Crystal  Symmetry  System  Functional  Remark  Result
4H-SiC  P6_3mc  vanadium-on-Si substitution adjacent to interstitial F, 4H polytype, charge -2, spin 1, on the hexagonal site of Si, about Cs symmetry, nucleus: C with 3 Si at 1.83 to 1.84 Å and 1 V at 2.03 Å, 2.03 Å from the atom with the most spin  DFT-HSE06  -  isotropic HFCC for ¹³C -11.5 MHz; dipolar part of the ¹³C hyperfine interaction, (A∥ − A_iso)/2 1.01 MHz; net unpaired spin inside the atomic Voronoi polyhedron 0.013 electrons; atomic s spin population ρ_s (PAW sphere) -0.004 electrons; PAW-sphere p spin population of the atom -0.014 electrons
amorphous In-Zn oxide (In:Zn = 1:5)  -  O atom (bonded to 4 Zn; 1.67 Å from the defect) at interstitial H (charge +1; as a hydroxyl; nearest metals Zn at 2.3 Å, Zn at 2.4 Å, Zn at 2.5 Å, Zn at 2.5 Å and Zn at 2.8 Å)  DFT-r2SCAN  such values missed their lab check; a learned potential made the glass  ¹⁷O quadrupole coupling constant (C_Q) 2.87 MHz; η_Q 0.86
reduction half-reaction [VOF(OH)(H2O)3]⁺ + e⁻ → [VOF(OH)(H2O)3] in water  -  -  ωB97M-V/SMD//B3LYP-D4 with no outer waters and a literature proton hydration energy  this method missed its lab check; the method's mean absolute error on like measurements is 0.49 V  standard reduction potential vs. SHE 1.29 V
Si3H8 on Si-terminated tetragonal MoSi2(112) with 14.5 preadsorbed F atoms per nm²  -  cell cross-section 1.24 nm^2  rev-vdW-DF2  the surface itself rearranges; the layer rearranges into a lower form than its reference; may include a further rebuilding of the surface  d_max(Si-H) within the adsorbate 1.53 Å; internal Si-Si bond length of the adsorbate 2.35 Å
Si  -  S–Se defect pair (S_Si–Se_Si), charge +1, C3v symmetry, atom: the defect's S, with 3 Si as neighbours  PBEsol at r2SCAN's lattice  -  highest local vibrational mode (LVM) frequency with only this atom allowed to move (64-site supercell, single-k-point sampling) 293 cm^-1
CuAu-type In0.5Ga0.5As  -  Te–vacancy defect pair (Te_As–V_Ga), In and Ga in alternate (001) planes (the real alloy is mostly random), charge -2, atom: In with 3 As at 2.62 to 2.63 Å and 1 Te at 2.80 Å, 2.8 Å from the defect  HSE06 ΔSCF on r2SCAN geometries  such values missed their lab check, which had only other elements; one k-point can split like atoms by about 0.3 eV  In 3d core-level binding energy shift from the defect-free crystal -0.25 eV
gallium arsenide GaAs  -  Mo-on-Ga substitution (Mo_Ga), lowest-energy structure taken separately for each charge  DFT-HSE06  the spin is unsure  ε(0/-1) − E_VBM at ΔV/V = -1.5% (hydrostatic) 1.238 eV; charge transition level ε(0/-1) relative to the VBM at -2% biaxial strain in the (001) plane, most favorable defect orientation 1.186 eV; (0/-1) charge transition level above the VBM at -1% strain under uniaxial stress along [110], most favorable defect orientation 1.188 eV
amorphous phase of In-Ga-Zn-O with 2:1:3 cation stoichiometry  -  hydroxyl's O at interstitial H (charge +1)  LAK ΔSCF on r2SCAN geometries  a learned potential made the glass; without the cell's charged background, about 0.2 eV higher per unit of positive charge; some sites include a lasting rearrangement of the glass  O 1s ⟨ΔE_b⟩ over 29 sites (zero at the mean O binding energy of the film without defects) 1.54 eV; XPS binding-energy shift of O 1s from the oxygen average in the defect-free film (lowest value among 29 sites) 0.66 eV; highest of 29 site-resolved oxygen 1s binding-energy shifts, with the oxygen mean in the defect-free film taken as zero 2.39 eV; mean O 1s binding-energy shift of the 8 sites coordinated by 2 In and 1 Zn, referenced to the mean for O in the defect-free film 1.40 eV; O 1s ⟨ΔE_b⟩ over the 3 sites with bonds to 3 In (zero at the mean O binding energy of the film without defects) 1.75 eV; mean O 1s core-level binding-energy shift over the 5 sites bonded to 1 In, 1 Ga and 1 Zn (relative to the O mean in the defect-free film) 1.80 eV
BaTiO3 (perovskite)  -  (001)-oriented film under 0% biaxial strain, space group R3m, pseudocubic setting with a ≤ b  DFT (LDA)  the same calculation in r2SCAN+rVV10 missed its lab check; the cell is polar, so this may be a frozen ferroelectric's response; r2SCAN+rVV10 missed a lab check of how strain shifts anatase's soft mode  relative weight of the soft mode in the phonon part of the permittivity (E ∥ a) 0.76; relative weight of the soft mode in the phonon part of the permittivity (E ∥ b) 0.76
hydroxylated bixbyite Y2O3(111), with 3.1 bridging OH per nm²  -  band of the bend of OH bonded to three Y (the higher in wavenumber of 2 such; 2 modes per cell) at the reacting site before the step O-H* + MoO2Cl2 → O-MoO2Cl* + HCl, 1.9 nm² cell  DFT-PBEsol  such values missed their lab check in r2SCAN+rVV10  ω_harm (intensity-weighted mean) 559 cm^-1
intermetallic AuAl  P2_1/m  interstitial Cl (Cl_i), displacing one gold atom from its site, cell setting with β = 92°  RPBE  not checked against measurements; a lower pair with a displaced host atom isn't counted; may depend on the cell's size  formation energy above that of the most favorable Cl site, at the Au-rich extreme where the formation energy of a native defect falls to zero 0.93 eV; formation energy above that of the most favorable Cl site, at the Al-rich extreme where the formation energy of a native defect falls to zero 1.79 eV; formation energy relative to the most stable Cl site, at the midpoint of the chemical potential range 1.36 eV
elementary step Al(CH3CH(CH2)CH3)3Cl* → Al(CH3CH(CH2)CH3)3* + Cl* over the Al–Ir-terminated (110) surface of IrAl  -  -  harmonic transition-state theory on optB88-vdW//rev-vdW-DF2  the same calculation in rev-vdW-DF2 missed its lab check on barriers; the saddle has no imaginary mode on a rigid slab; the barrier may be too low, as DFT didn't follow the whole path  log10 of the reverse rate constant in s⁻¹ at 300 °C, per site at unit coverages 7.0
amorphous In-Ga-Zn oxide (In:Ga:Zn = 4:1:1)  -  In atom (bonded to 5 O; 3.89 Å from the defect) at an O vacancy holding one H (charge -1; as H on metal; the missing O was bonded to 4 In; nearest metals In at 1.9 Å, In at 1.9 Å, In at 2.2 Å, In at 2.7 Å and In at 3.9 Å)  DFT-r2SCAN  not checked against measurements; a learned potential made the glass; it may ionize in a larger cell; metals trap two of the electrons, and in HSE06 such forms are almost never as stable as charge +1; without the cell's charged background, about 0.2 eV higher per unit of positive charge; with the core hole its sign may differ  initial-state ΔBE(In 1s) vs. the In mean in the defect-free film 0.28 eV; ΔE_B(In 1s, initial state) with respect to the same site in the defect-free cell 0.03 eV
I/Ru(0001) at 0.25 ML coverage  -  -  DFT-PBEsol  the added element's arrangement is assumed  work function φ 4.03 eV
bare bixbyite In2O3(111)  -  F atom (in F5W; bonded to W, and to In of the surface; one of 2 alike) of reacted WF6 (split into F5W (on In and O) and F (on In)), coverage 0.56 per nm²  r2SCAN+rVV10  other products may be lower  bond distance R(F–W) 1.95 Å; bond length between adsorbate F and surface In 2.30 Å; height relative to the topmost heavy atom of the surface before adsorption 1.0 Å
LaF3(0001) facet  -  ligand transfer F* + GaCl3 → Cl* + GaFCl2, which hands Cl to a top La atom (originally bonded to 9 F), 1.33 nm^2 surface supercell  rev-vdW-DF2//r2SCAN+rVV10  not checked against measurements  adsorption energy of the reactant in the initial state, negative when bound -1.40 eV; energy change of reaction, separated reactants to products after desorption 0.24 eV; ΔE from separated reactants to adsorbed products, prior to desorption -0.54 eV; desorption energy (E_des) of the gas-phase product 0.78 eV